Calculated properties

r2SCAN run on In atom inserted into amorphous Ru50Ta50, relaxed from the largest voids, mean over sites (remark: not checked against measurements; a learned potential made the glass; some hops don't start from their lowest state) finished: solution energy at the saddle point of the lowest-barrier hop, relative to bulk In = 2.62 eV
PBEsol on r2SCAN geometries run on an extra Cu atom in amorphous Ru50Ti50, relaxed from the largest voids, mean over sites (remark: not checked against measurements; a learned potential made the glass; some hops don't start from their lowest state; the glass settled further at some sites) finished: solution energy at the saddle point of the lowest-barrier hop, relative to bulk Cu = 1.21 eV